Sc2Se3 [R-3]
functional: HSE06
calculated energy gap: 1.8 eV
measured: Sc2Se3 (Fddd): band gap 2.13 eV